Simulation summary

With DFT (r2SCAN), we obtain for Tc4As3 [Pnma] a magnetic moment per atom of 0.00 Bohr magnetons per atom. With DFT (r2SCAN), we obtain for In4Pa2O11 [P2] a magnetic moment per atom of 0.00 Bohr magnetons per atom. Calculations on MoS2 [P-62c] with r2SCAN+D4 yield a magnetic moment per atom of 0.00 Bohr magnetons per atom. With DFT (r2SCAN), we obtain for Be6In5Al7Si6N24 [P1] a magnetic moment per atom of 0.00 Bohr magnetons per atom. With r2SCAN+U, we obtain for CoNbF6 [Cmmm] (remark: the magnetic order is undecided) a magnetic moment per atom of 0.38 Bohr magnetons per atom. Calculations on In2SiTe5 [P21/c] with r2SCAN+rVV10 yield a magnetic moment per atom of 0.00 Bohr magnetons per atom. With r2SCAN+U, we obtain for BaLa2MnO6 [Cmc21] a magnetic moment per atom of 0.00 Bohr magnetons per atom. Calculations on Bi2Cu2O5 [Pcc2] with r2SCAN+rVV10 yield a magnetic moment per atom of 0.00 Bohr magnetons per atom. With DFT (r2SCAN), we obtain for Fe4Ni2Pt [I41/amd] a magnetic moment per atom of 1.92 Bohr magnetons per atom. With DFT (r2SCAN), we obtain for VMnIn2 [P-1] (remark: the magnetic order is undecided) a magnetic moment per atom of 0.10 Bohr magnetons per atom. With DFT (r2SCAN), we obtain for Sr2MoOS3 [Pnma] a magnetic moment per atom of 0.00 Bohr magnetons per atom. Calculations on PtAlCrSe4 [Imma] with r2SCAN+rVV10 yield a magnetic moment per atom of 0.00 Bohr magnetons per atom. Calculations on In2Te3 [P6122] with r2SCANh yield a magnetic moment per atom of 0.00 Bohr magnetons per atom. With r2SCAN+rVV10, we obtain for SrC3 [R-3m] a magnetic moment per atom of 0.00 Bohr magnetons per atom. With r2SCAN+U, we obtain for MnScTiO5 [Pbca] a magnetic moment per atom of 0.50 Bohr magnetons per atom. With r2SCAN+rVV10, we obtain for IrMoO5 [P21/c] a magnetic moment per atom of 0.00 Bohr magnetons per atom.